First-principles data

According to HSE06 hybrid DFT, tetragonal AgRhW$_{2}$ in No. 139 has an E$_{f}$ of 0.5 eV per atom. According to MS2, LaBN2 in R-3m (remark: doubtful) has a reciprocal of the direction-averaged inverse hole effective mass of 0.833 m0.